DFT results

DFT-r2SCAN gives Au3In2Si (Cmcm) an ε2^inter(0.5 eV) of 124, an ε2^inter(0.75 eV) of 71, an ε2^inter(1 eV) of 47, an ε2^inter(1.25 eV) of 39, an ε2^inter(1.5 eV) of 34 and an ε2^inter(2 eV) of 24.

DFT-r2SCAN predicts that KCrSe2 (R-3m, rhombohedral) has a VBM offset between the two spin channels of 0.12 eV and an absolute difference between majority- and minority-spin CBM energies of 0.73 eV.

r2SCAN+rVV10 gives Na2PoCl6 (Pnnm, orthorhombic) a cell volume per atom of 27.3 A^3/atom.

DFT-r2SCAN predicts that the 119Sn Mössbauer spectrum of LaMgInSn (Pmmm, orthorhombic) has a tin isomer shift referenced to SnO2 or CaSnO3 of 2.17 mm/s, a Sn quadrupole splitting of -1.75 mm/s, an EFG Vzz (Sn) of 20.2 ×10²¹ V/m² and a Sn quadrupolar asymmetry parameter ηQ of 0.53.